Ta3W4Mo2 [P-3m1] by SCAN+rVV10 (remark: doubtful: it includes the strain energy of another functional's geometry) => formation energy per atom -0.08 eV/atom
rhombohedral Sn<sub>6</sub>Cu<sub>5</sub>Au [R-3], In-on-Sn substitution, site fraction 1/12 by DFT-r2SCAN => a-axis lattice constant 7.236 angstrom, unit-cell parameter c 15.32 angstrom, average distance from the dopant site to its 6 nearest neighbors 2.743 angstrom, change in cell volume per atom -0.233 %
PdAgF6 [P-1] by DFT (LDA) (remark: doubtful: the average over energy may be far from the value at the Fermi level itself, and can even change the other way) => D(E) averaged from about 0.4 eV below to about 0.4 eV above E<sub>F</sub> 0.602 states/eV per atom
TiSn2TaS8 [P2/m], sheet, 1 layer by r2SCAN+D3(BJ) (remark: doubtful) => electron work function 5.77 eV
monoclinic IrMgNa<sub>2</sub>O<sub>4</sub> [P2/m] by DFT-r2SCAN => D(E) averaged from about 0.4 eV below to about 0.4 eV above E<sub>F</sub> 0.310 states/eV per atom, spin polarisation in the vicinity of the Fermi level -70.35 %, maximum local spin moment 0.532 μB
rhombohedral AgPtRu<sub>2</sub> [R3m], (11-20) facet, 5.4 Å slab by r2SCAN+SOC => electron work function 4.54 eV
cubic IrRuMnGe [F-43m] by DFT-r2SCAN => a-axis lattice constant 6.019 angstrom, ρ 12.82 g/cm^3, nearest-neighbor distance averaged over all atoms 2.606 angstrom, minimum distance between any two atoms 2.606 angstrom
monoclinic Al<sub>2</sub>In<sub>2</sub>N<sub>3</sub>P [Pm], neutral In-on-P antisite (next to 2 Al and 2 In), 32-site supercell, all Δμ = 0 relative to the elemental phases by MACE-MPA-0 (machine-learned potential) => defect formation energy 1.86 eV
orthorhombic Ga<sub>2</sub>TeSe [Pnma], 2D form, 1-layer by HISS+SOC => IP 6.13 eV
rhombohedral Ga<sub>5</sub>Mg [R32], neutral Ga-on-Mg antisite, in the gallium-rich limit, using a cell of 24 atoms by DFT-PBEsol => defect formation energy 0.20 eV
GeAs2 [Pbam], sheet, 1 layer by rVV10 => electron effective mass 0.19 m0
La2MnRh4Ge3 [P-4m2], neutral C interstitial, 30-atom cell, from the pure elements by DFT-PBEsol (remark: not the ground state) => defect formation energy 1.27 eV
tetragonal PtIr<sub>2</sub>Ti<sub>3</sub> [P4/mmm] by DFT-PBEsol => atomic volume 14.8 A^3/atom
trigonal RuKTeO<sub>6</sub> [P312], (11-20) facet, 5.2 Å slab by DFT-PBEsol (remark: not the ground state) => electron affinity 4.55 eV
Ba6SbAsCl2Br4 [I4/mmm] by PET-MAD-S 1.6 (machine-learned potential) => speed of sound (shear waves, polycrystal) 1.905 km/s, elastic Debye temperature θ<sub>D</sub> 181.5 K
Mg2ZrFeRh4 [P4/mmm], Ca substituting for Mg (site 2 of 2), 1 in 8 by PBEsol+DMFT => maximum PM-phase persistent d-shell moment 2.990 μB, max. instantaneous d moment 3.112 μB